Simulation summary

## uncovered (111) face of rhodium, surface Rh atom (bonded to 9 Rh, and to 2 C of the adsorbate; 0.2 Å above the adsorbate-free surface's top heavy atom) beside intact adsorbed dicobalt hexacarbonyl tert-butylacetylene, areal coverage of 1.01 per square nanometer
PBEsol ΔSCF on r²SCAN+rVV10 geometries results
remark: its lab check passed, but had no case like this; at best metastable, as a reacted form is lower
binding energy E_b of the rhodium 3d5/2 level with respect to the Fermi energy after calibration to one experimental line: 307.13 eV
Rh 3d5/2 core-level shift with respect to the substrate line: -0.09 eV